Compound; Case; Theory; Remark; Result
IrO(CH2CHCHCH2)* → Ir(CH2CHCHCH2)* + O* on Ir(100); -; harmonic transition-state theory on RPBE//rev-vdW-DF2; -; "log10 of the forward rate coefficient in s⁻¹ at 200 °C 4.8; log10 of the forward rate coefficient in s⁻¹ at 300 °C 6.2; log10 of the forward rate coefficient in s⁻¹ at 400 °C 7.1; common logarithm of the rate constant of the back reaction in s⁻¹ per site, at 300 °C and unit coverages 4.0"
indium gallium oxide (amorphous, 1 In per 2 Ga); "O atom (bonded to 1 In and 2 Ga; 2.79 Å from the defect) at an O vacancy holding one H (charge +1; as H on metal; the missing O was bonded to 3 Ga; nearest metals Ga at 1.9 Å, Ga at 1.9 Å, Ga at 2.6 Å, In at 3.2 Å and Ga at 3.3 Å)"; r2SCAN; "not checked against measurements; a learned potential made the glass; without the cell's charged background, about 0.2 eV higher per unit of positive charge; with the core hole its sign may differ"; "O 1s BE shift (initial state only) vs. mean O BE of the defect-free film 0.08 eV; initial-state O 1s core-level binding energy shift relative to the same atom in the defect-free structure -0.17 eV"
CO at the mono-H-terminated Ge(111) surface, one H per topmost Ge; molecular adsorption, coverage 0.80 nm⁻²; rev-vdW-DF2//r²SCAN+rVV10; not checked against measurements; binding energy to the surface (negative if bound) -0.07 eV
α-cristobalite SiO2(101) with 4.9 Q³ silanols/nm²; "O atom (in C4H13N2O3Si; bonded to 2 O) of the adsorbed product of the step O-SiH(NMe2)2* + O3 → O-SiH(NMe2)(NMeCH2-OOOH)* (earlier: SiH(NMe2)3 binds at O-H and loses NMe2 as HNMe2), surface coverage 0.61 nm⁻²"; r²SCAN ΔSCF on r²SCAN+rVV10 geometries; "its lab check passed, but had no case like this; the product may have lower forms"; initial-state contribution to the substrate-referenced oxygen 1s binding-energy shift 3.07 eV